Calculated properties

[rev-vdW-DF2] reaction Al(iPr-amd)(CH3)2* → Al(CH3)2* + iPr-amd* on Al/Cu-terminated η2-CuAl(001) (axes b < c < a), iPr-amd: N,N'-diisopropylacetamidinate (remark: this method puts whole depositions too far uphill): reaction energy at infinite separation of the adsorbed species = -0.44 eV
[rev-vdW-DF2//r2SCAN+rVV10] F-terminated α-Al2O3(0001) (10.2 F/nm²), ligand transfer F* + AlCl(CH3)2 → CH3* + AlFCl(CH3), which hands CH3 to a top Al atom (originally bonded to 2 O and 2 F; already with 2 CH3 in place of as many F), 1.37 nm² cell (remark: not checked against measurements; other bonds change too; the product has a lower form; the starting surface has a lower form): reaction energy ΔE = E(separated products) − E(separated reactants) = 3.21 eV, ΔE_des of the gaseous product = 2.19 eV